Computed values

BiMoTi4 [C2/m] by PET-MAD-S 1.6 (machine-learned potential) => wavenumber of the lowest-lying optical phonon at the Brillouin zone centre (negative if imaginary) 107.0 cm⁻¹